We ran PBEsol on HSE06 geometries on an oxygen divacancy (V_O–V_O) in theta-aluminium oxide (charge -1, spin 1/2, on the O site with 3 Al at a mean 1.83 Å and the O site with 3 Al at a mean 1.79 Å, about C1 symmetry, nucleus: Al with 4 O at 1.89 to 2.07 Å, with the most spin) (remark: the isotropic part lacks core polarization) and found that its a_iso(²⁷Al) is 639 MHz and its ²⁷Al dipolar hyperfine coupling b (A∥ = a_iso + 2b) is 14.7 MHz.
We ran DFT-HSE06 on the C-C pair (C_N–C_N) in aluminium nitride (AlN) (charge +1, spin 1/2, about Cs symmetry, nucleus: Al with 4 N at 1.88 to 1.90 Å, 4.92 Å from the atom with the most spin, mean of 2 alike) (remark: this charge is never the stable one; the isotropic part lacks core polarization) and found that its a_iso(²⁷Al) is 4.59 MHz and its ²⁷Al dipolar hyperfine coupling b (A∥ = a_iso + 2b) is 0.68 MHz.
We ran PBEsol on HSE06 geometries on the H-Al pair (Hᵢ–Al_Hf) in orthorhombic hafnium dioxide (HfO₂) (space group Pca2₁, no. 29) (charge -1, spin 1/2, about C1 symmetry, nucleus: Al with 6 O at 1.87 to 2.04 Å, part of the defect, 3.9 Å from the atom with the most spin) (remark: this charge is never the stable one; the electron may be partly the host's own; the isotropic part lacks core polarization) and found that its a_iso(²⁷Al) is 0.24 MHz and its ²⁷Al dipolar hyperfine coupling b (A∥ = a_iso + 2b) is 0.32 MHz.